First-principles data

| Crystal | System | Method | Remark | log10 of the net rate per site in s⁻¹ at 250 °C, for this reaction in the absence of competing ones | log10 of the net rate per site in s⁻¹ at 400 °C, for this reaction in the absence of competing ones | log10 of the net rate per site in s⁻¹ at 550 °C, for this reaction in the absence of competing ones |
|---|---|---|---|---|---|---|
| amorphous SiO2 with 4.1 OH/nm² | reaction [CH3O3S]* + MoO2Cl2 → Cl* + [CH3O3S]MoO2Cl at a full inhibitor layer of methanesulfonic acid (bound by MeSO3H + OH* → CH3SO3* + H2O; 3.4 per nm²), at a gas pressure of 10 Pa, in a 1.45 nm² simulation cell | transition-state theory on rev-vdW-DF2//r²SCAN+rVV10 | not checked against measurements; an unconfirmed saddle; one patch of a glass that a learned potential made; the slab has a lower form; with estimated vibrations | -11.8 | -9.2 | -7.5 |